{"formula": "Nb₀.₇₅Ta₂.₂₅Sn", "sg": "Pm3̄n, cubic", "case": "random alloy", "xc": "r2SCAN meta-GGA", "enthalpy of formation [eV per atom]": -0.1}
{"formula": "Y₅Ge₀.₇₅Sn₂.₂₅", "sg": "P6₃/mcm, hexagonal", "case": "random alloy", "xc": "r2SCAN meta-GGA", "enthalpy of formation [eV per atom]": -0.9}
{"formula": "CdS₀.₅₁₄Te₀.₄₈₆", "sg": "F4̄3m, cubic", "case": "random alloy", "xc": "r²SCAN+rVV10", "enthalpy of formation [eV per atom]": -0.6}
{"formula": "Ta0.5W0.5Se2", "sg": "P63/mmc", "case": "random alloy", "xc": "r²SCAN+rVV10", "enthalpy of formation [eV per atom]": -0.8}